{"formula": "CdPb2S3", "sg": "P-3m1", "xc": "r2SCAN", "electronic permittivity by r2SCAN": 11.45}
{"formula": "MgAl2SiN4", "sg": "I-42m", "xc": "r2SCAN", "electronic permittivity by r2SCAN": 4.22}
{"formula": "Ga2InP3", "sg": "P3m1", "xc": "r2SCAN", "electronic permittivity by r2SCAN": 9.53}
{"formula": "Ti2HgCaO6", "sg": "P42/nmc", "xc": "r2SCAN", "electronic permittivity by r2SCAN": 6.65}
{"formula": "LaMg2TaN4", "sg": "P3121", "xc": "r2SCAN", "electronic permittivity by r2SCAN": 5.70}
{"formula": "Li2MgNb4O8", "sg": "P2/m", "xc": "r2SCAN", "electronic permittivity by r2SCAN": 8.18}
{"formula": "Sc2CdO4", "sg": "Pnma", "xc": "r2SCAN", "electronic permittivity by r2SCAN": 4.73}
{"formula": "MgGa2Se4", "sg": "I-4", "xc": "r2SCAN", "electronic permittivity by r2SCAN": 5.91}